Mg1 Ni1 O2 (P4/mmm, #123), temperature: 300, mass of: Ni, mass: 24.3 by Boltzmann equation in r²SCAN+U, with Ni's mass set to 24.3 (remark: without scattering by spins) -> mean lattice thermal conductivity at 300 K by the Boltzmann equation in r2SCAN+U, with one element's mass changed 71.74 W/(m K), lattice thermal conductivity in its best direction at 300 K by the Boltzmann equation in r2SCAN+U, with one element's mass changed 73.64 W/(m K), lattice thermal conductivity in its worst direction at 300 K by the Boltzmann equation in r2SCAN+U, with one element's mass changed 67.94 W/(m K), ratio of the best direction's lattice thermal conductivity to the worst's at 300 K by the Boltzmann equation in r2SCAN+U, with one element's mass changed 1.08, mean lattice thermal conductivity with one isotope of each element at 300 K by the Boltzmann equation in r2SCAN+U, with one element's mass changed 80.91 W/(m K), lattice thermal conductivity along a at 300 K by the Boltzmann equation in r2SCAN+U, with one element's mass changed 73.64 W/(m K)
Al1 Co4 Li1 O8 (F-43m, #216), temperature: 300, mass of: Li, mass: 65.0 by Boltzmann equation in r²SCAN+U, with Li's mass set to 65 -> mean lattice thermal conductivity at 300 K by the Boltzmann equation in r2SCAN+U, with one element's mass changed 43.54 W/(m K), lattice thermal conductivity in its best direction at 300 K by the Boltzmann equation in r2SCAN+U, with one element's mass changed 43.54 W/(m K), lattice thermal conductivity in its worst direction at 300 K by the Boltzmann equation in r2SCAN+U, with one element's mass changed 43.54 W/(m K), ratio of the best direction's lattice thermal conductivity to the worst's at 300 K by the Boltzmann equation in r2SCAN+U, with one element's mass changed 1.00, mean lattice thermal conductivity with one isotope of each element at 300 K by the Boltzmann equation in r2SCAN+U, with one element's mass changed 46.97 W/(m K), mean width of the phonons, as a share of their frequency, at 300 K by the Boltzmann equation in r2SCAN+U, with one element's mass changed 0.29 %